bare Co(0001) surface, H2O adsorbed on a full inhibitor layer of ethanol (bound by EtOH → C2H5O* + ½ H2; 5.4 per nm²), supercell area of 1.47 nm² / r2SCAN+rVV10 (remark: this method missed its lab check on layers' densities and losses; includes a rearrangement of the surface) / adsorption energy of the intact molecule, negative when bound: 0.00 eV
amorphous HfO$_{2}$ surface with an OH density of 6.7 nm⁻², tetrakis(dimethylamido)hafnium adsorbed on a full inhibitor layer of FC6H4NH2 (bound by FC6H4NH2 + OH* → C6H5NF* + H2O; 3.3 per nm²), less one molecule per cell,, supercell area of 1.19 nm² / optB88-vdW//r2SCAN+rVV10 (remark: not checked against measurements; one patch of a glass that a learned potential made) / adsorption energy of the intact molecule, negative when bound: -1.42 eV
bare Ru(0001) surface, H2O adsorbed on a full inhibitor layer of trimethylamine (bound by NMe3 → C3H8N* + ½ H2; 3.2 per nm²), supercell area of 1.57 nm² / optB88-vdW//r2SCAN+rVV10 (remark: r2SCAN+rVV10 missed its lab check on layers' densities and losses; includes a rearrangement of the surface) / adsorption energy of the intact molecule, negative when bound: -0.54 eV
bare TiN(100) slab, bis(ethylcyclopentadienyl)ruthenium adsorbed on a full inhibitor layer of p-toluidine (bound by toluidine → C7H8N* + ½ H2; 5.6 per nm²), less one molecule per cell,, supercell area of 1.78 nm² / optB88-vdW//r2SCAN+rVV10 (remark: not checked against measurements) / adsorption energy of the intact molecule, negative when bound: -0.95 eV
silicon (100)-(2×1) surface in which every dimer carries one OH group and one hydrogen atom (OH always on the same side of the row), MoCl5 adsorbed, supercell area of 1.18 nm² / rev-vdW-DF2//r2SCAN+rVV10 (remark: not checked against measurements; a lower, reacted state exists; includes a surface proton's move) / adsorption energy of the intact molecule, negative when bound: -1.55 eV
amorphous Si$_{3}$N$_{4}$ with 4.3×10¹⁴ cm⁻² NH$_{2}$ and 4.3×10¹⁴ cm⁻² NH, tetrakis(dimethylamido)hafnium adsorbed on a full inhibitor layer of pinacolborane (bound by HBpin + H* → BC6H12O2* + H2; 1.7 per nm²), less one molecule per cell,, supercell area of 1.16 nm² / HSE06-D3(BJ)//r2SCAN+rVV10 (remark: not checked against measurements; crowded by its periodic images; one patch of a glass that a learned potential made; the slab has a lower form) / adsorption energy of the intact molecule, negative when bound: -1.31 eV
bare W(110) surface, tricarbonyl(cycloheptatriene)molybdenum adsorbed on a full inhibitor layer of butanal (bound by butanal → C4H7O* + ½ H2; 4.0 per nm²), supercell area of 1.48 nm² / r2SCAN+rVV10 (remark: not checked against measurements) / adsorption energy of the intact molecule, negative when bound: -0.57 eV
OH-terminated a-MoO$_{3}$ (4.1 OH/nm²) as a model for molybdenum native oxide, tetrakis(dimethylamido)hafnium adsorbed on a full inhibitor layer of butylphosphonic acid (bound by BuPO3H2 + OH* → PC4H10O3* + H2O; 3.4 per nm²), supercell area of 1.46 nm² / r2SCAN+rVV10 (remark: not checked against measurements; includes a rearrangement of the surface; its electronic state is in doubt; one patch of a glass that a learned potential made) / adsorption energy of the intact molecule, negative when bound: -1.40 eV
bare Cu(111), HfCl4 adsorbed on a full inhibitor layer of FC6H4NH2 (bound by FC6H4NH2 → C6H5NF* + ½ H2; 5.4 per nm²), 1.48 nm² cell / r2SCAN+rVV10 (remark: not checked against measurements) / adsorption energy of the intact molecule, negative when bound: -0.47 eV
OH-covered wurtzite CoO(0001) (5.7 bridging OH/nm²) as a model for the native oxide on Co, MoO2Cl2 adsorbed on a full inhibitor layer of acetylacetone (enol) (bound by Hacac + OH* → C5H7O2* + H2O; 2.8 per nm²), supercell area of 1.40 nm² / HSE06-D3(BJ)//r2SCAN+rVV10 (remark: not checked against measurements; includes a rearrangement of the surface) / adsorption energy of the intact molecule, negative when bound: -2.46 eV
bare Pt(111), H2O adsorbed on a full inhibitor layer of butylphosphonic acid (bound by BuPO3H2 → PC4H10O3* + ½ H2; 4.8 per nm²), 1.67 nm² cell / r2SCAN+rVV10 (remark: this method missed its lab check on layers' densities and losses) / adsorption energy of the intact molecule, negative when bound: -0.40 eV
bare Si0.5Ge0.5(100), with buckled dimers (p(2×2)), Si3H8 adsorbed, 1.22 nm² cell / rev-vdW-DF2//r2SCAN+rVV10 (remark: not checked against measurements; one random arrangement of the alloy) / adsorption energy of the intact molecule, negative when bound: -0.71 eV
(110)-oriented Mo with a (2×1) superstructure of O in threefold hollows (one O per two surface Mo atoms), MoO2Cl2 adsorbed on a full inhibitor layer of (dimethylamino)trimethylsilane (bound by SiMe3(NMe2) → SiC3H9* + C2H6N*; 1.1 per nm²), less one molecule per cell,, supercell area of 1.82 nm² / optB88-vdW//r2SCAN+rVV10 (remark: not checked against measurements) / adsorption energy of the intact molecule, negative when bound: -2.35 eV
amorphous Ta2O5 with 4.7 OH per nm², carrying the product of O-H* + Mo(NMe2)4 → O-Mo(NMe2)3* + HNMe2 (with further changes of bonds), H2 adsorbed, supercell area of 1.27 nm² / optB88-vdW//r2SCAN+rVV10 (remark: not checked against measurements; one patch of a glass that a learned potential made; the precursor's own reaction is doubtful; the slab has a lower form) / adsorption energy of the intact molecule, negative when bound: -0.18 eV
hydroxylated monoclinic ZrO$_{2}$(-111) with 4.5 bridging OH nm⁻², (benzene)(1,3-cyclohexadiene)ruthenium adsorbed, supercell area of 1.33 nm² / r2SCAN+rVV10 (remark: not checked against measurements) / adsorption energy of the intact molecule, negative when bound: -0.99 eV
amorphous WO3 with 4.1 OH per nm² (a model of tungsten's native oxide), carrying the product of O-H* + Ru(EtCp)(dmpd) → O-Ru(EtCp)* + Hdmpd, H2 adsorbed, 1.46 nm² cell / rev-vdW-DF2//r2SCAN+rVV10 (remark: not checked against measurements; one patch of a glass that a learned potential made; the precursor's own reaction is doubtful) / adsorption energy of the intact molecule, negative when bound: -0.36 eV
methylated amorphous SiO2 (a model of SiOCH), with 2.8 Si-CH3 and 1.4 OH per nm², carrying the product of O-H* + MoCp2H2 → O-MoH2(C5H5)* + CpH, H2 adsorbed, supercell area of 1.45 nm² / rev-vdW-DF2//r2SCAN+rVV10 (remark: not checked against measurements; one patch of a glass that a learned potential made; the slab may have a lower form) / adsorption energy of the intact molecule, negative when bound: -0.23 eV